Calculated properties

| Formula | Space group | Case | Method | Remark | Result |
|---|---|---|---|---|---|
| bare (111) face of platinum | - | reaction Hf(NEtMe)4 → C12H31HfN4* + H* (by C-H scission; Hf(NEtMe)4 = tetrakis(ethylmethylamido)hafnium), 1.07 nm² cell | RPBE//r2SCAN+rVV10 | r2SCAN+rVV10 missed its lab check on barriers; crowded by its periodic images; its electronic state is in doubt | surface reaction barrier starting from the adsorbed state 0.79 eV; transition-state energy referenced to the reactants at infinite separation 1.16 eV |
| GaAs (gallium arsenide) | - | Al interstitial (Al_i), charge +1, no free-carrier scattering | HSE06 (partly with r2SCAN force constants) + T-matrix and Boltzmann transport | the same calculation in r2SCAN missed its lab check on dopants that give free carriers; the defect's scattering is probably a little low | critical defect density n_c for a 10% loss of lattice thermal conductivity (LTC) at room temperature 7.4e+18 cm^-3; critical defect density n_c for a 50% loss of lattice thermal conductivity (LTC) at room temperature 1.3e+20 cm^-3 |
| the reaction CH3C(CH3)N* → CH3C(CH2)N* + H* on N-terminated ε-TaN(10-11) | - | - | RPBE//rev-vdW-DF2 | - | E_a from the adsorbed reactant 0.84 eV |
| dissociative electron ionisation of an isolated GeCl3 molecule into GeCl2⁺, atomic chlorine and 2 outgoing electrons | - | - | CCSD(T)//ωB97X-D3(BJ) | not checked against measurements | thermodynamic energy threshold E_thr at 0 K 12.04 eV |
| adsorbate-free Mo (110) facet | - | C atom (in C6H13S; bonded to 2 H and 2 C; one of 4 alike) of reacted HexSH (split into C6H13S (on Mo) and H (on Mo)), coverage 0.89 per nm² | r2SCAN+rVV10 | other products may be lower | C-H bond length (min) 1.10 Å; longest C–H bond length 1.11 Å; bonded C–C distance 1.52 Å; vertical distance above the highest heavy atom of the adsorbate-free surface 3.5 Å |
| ZrO2 (zirconium oxide) | Pca21, No. 29 | Re on the Zr site (Re_Zr), with the pure elements as reservoirs | r2SCAN with HSE06 band edges | not checked against measurements | defect formation energy at mid-gap 7.38 eV; ground-state defect charge for E_F − E_V = E_g/2 1 e |
| MgO | Fm-3m | P on Mg's site, with the pure elements as reservoirs | r2SCAN with HSE06 band edges | an unsure finite-size correction; not checked against measurements | defect formation energy at mid-gap 5.92 eV; ground-state defect charge for E_F − E_V = E_g/2 3 e |
| adsorbed H2S on CH3-terminated amorphous SiO2, with 4.1 CH3 per nm² bonded to surface Si | - | coverage 0.69 per nm², intact | r2SCAN+rVV10 | one small patch, and a learned potential made the glass | q_ads (Bader, net) 0.01 e; vacuum-level change caused by the adsorbate 0.16 eV |
| gaseous Os(CO)5 | - | - | PBE0-D3(BJ) | - | μ 0.00 D; highest occupied molecular orbital eigenvalue, ε_HOMO -7.21 eV; calculated HOMO/LUMO gap, ΔE_H-L 5.57 eV; zero point energy 110.6 kJ/mol; standard molar entropy at 298 K 440 J/(mol K); harmonic wavenumber of the most intense infrared absorption 2094 cm^-1 |
| CN⁻ formation by electron attachment to gas-phase FCN with loss of a neutral fluorine atom | - | parent molecule: cyanogen fluoride | r2SCAN-D4//ωB97X-D3(BJ) | not checked against measurements | thermodynamic energy threshold E_thr at 0 K 1.51 eV |
| a free-standing (110) film of 6 cation layers cut from tetragonal (P42/nmc) Hf0.5Zr0.5O2 | - | indexed on a 3.6 × 3.6 × 5.2 Å cell, Hf and Zr in alternate planes, with 1 H2O taken up on each face per 26 Å² cell | r2SCAN+rVV10 | not checked against measurements; it may have no barrier to the lower form; sensitive to the arrangement of H; only metastable; the k-mesh can miss a band edge | mean IE of the two faces 6.77 eV; E_vac − E_CBM averaged over both faces 2.60 eV; calculated energy gap (counting any surface states) 4.16 eV |
| β-Ga2O3 | C2/m | Si on Ga's site next to interstitial H, charge 0, at a 4-fold site of Ga, C1 symmetry, local vibrational mode: the highest of 5, mainly a stretch of Si-H | r2SCAN | - | mode kinetic energy fraction on the defect H 0.97 |
| 4-layer stack of BN in Ab Bc Ca Ac stacking | - | sites lettered from the bottom, anions in capitals | rev-vdW-DF2 | not checked against measurements | lattice constant set equal to that of the freestanding monolayer 2.509 Å; binding energy per interface between layers 21.07 meV/Å^2; out-of-plane potential difference (top minus bottom, in vacuum) 279.3 mV; out-of-plane polarization P_2D (positive upward) 2.473 pC/m |
| amorphous In-Ga-Zn oxide (In:Ga:Zn = 2:1:1) | - | In atom (neighbours O at 2.09, 2.14, 2.17, 2.23, 2.26 and 2.33 Å; nearest metal In at 3.23 Å), defect-free, quenched sample 5 | r2SCAN | not checked against measurements; a learned potential made the glass | initial-state indium 1s core-electron binding energy minus its mean value in the film without defects 0.13 eV |
| pair of bare Ru(0001) and, as its reference, amorphous SiO2 with 4.1 OH/nm² | - | initial uptake of (benzene)(1,3-cyclohexadiene)ruthenium after the inhibitor (dimethylamino)trimethylsilane (100 Pa; a full layer wherever it stays), precursor at 10 Pa | transition-state theory on optB88-vdW//r2SCAN+rVV10 (no better than guessing on published processes) | r2SCAN+rVV10 missed its lab check on sticking probabilities; first steps on ideal surfaces, not a film's selectivity; one patch of a glass that a learned potential made; the limits are for a further step that takes 1 s or no time; the slab has a lower form; this approach missed its lab check on selectivity; uptake on Ru(0001) may be too high; uptake on SiO2 is rough | lower estimate of log10 of the relative uptake rate, Ru(0001) vs. SiO2, at T = 150 °C 35.1; lower estimate of log10 of the relative uptake rate, Ru(0001) vs. SiO2, at T = 250 °C 28.5; upper end of the range of log10(rate on Ru(0001) / rate on SiO2) for uptake at 150 °C 44.3; upper end of the range of log10(rate on Ru(0001) / rate on SiO2) for uptake at 250 °C 37.8 |
| the gas-phase dissociative electron attachment e⁻ + Fe(CO)2(NO) → Fe(CO)2 + NO⁻ | - | - | r2SCAN-D4//ωB97X-D3(BJ) | not checked against measurements; the double hybrid and the other functionals disagree | thermodynamic energy threshold E_thr at 0 K 2.70 eV |